DFT results

| compound | space group | system | method | typical nearest-neighbour Rh–Rh separation [Å] | typical nearest-neighbor distance from Rh to Si [Å] | typical nearest-neighbour Si–Si separation [Å] |
|---|---|---|---|---|---|---|
| RhSi | Pnma | randomly placed Rh vacancies, 12.0 per 100 lattice sites, or 24% of the Rh sites | DFT (PBEsol) | 2.84 | 2.37 | 2.62 |